Calculated properties

- isolated neutral S–Cu atom pair, lowest electronic state found, relative to the separate atoms: scalar-relativistic MP2 (remark: not checked against measurements) two-body interaction energy at 0.6 Å separation 506.3 eV, two-body interaction energy at 0.7 Å separation 278.3 eV, two-body interaction energy at 0.8 Å separation 157.4 eV, two-body interaction energy at 0.9 Å separation 93.04 eV, two-body interaction energy at 1 Å separation 57.03 eV, two-body interaction energy at 1.1 Å separation 35.46 eV